Simulation summary

rev-vdW-DF2 gives SiHSiH* on Rh(100) (remark: this method missed its lab check; an adsorbate has partly split) a formation energy (against SiH4(g) and H2(g)) of -5.07 eV.

optB88-vdW//rev-vdW-DF2 predicts that COOH on Me-amd-precovered Ir(111) (2.5 Me-amd/nm²) (1.61 nm² cell, Me-amd: N,N'-dimethylacetamidinate) (remark: the same calculation in rev-vdW-DF2 missed its lab check on clean surfaces) has a formation energy (against H2O(g), CH4(g) and H2(g)) of 0.95 eV.

optB88-vdW//rev-vdW-DF2 gives AlH(Me-amd) adsorbed on Al-terminated NiAl(100) (Me-amd: N,N'-dimethylacetamidinate) (remark: the same calculation in rev-vdW-DF2 missed its lab check) a formation energy (against Al(s), CH4(g), NH3(g) and H2(g)) of 0.68 eV.

rev-vdW-DF2 predicts that adsorbed CH3C(CH)N on Co/Si-terminated CoSi2(110) (remark: this method missed its lab check) has a formation energy (against CH4(g), NH3(g) and H2(g)) of 2.21 eV.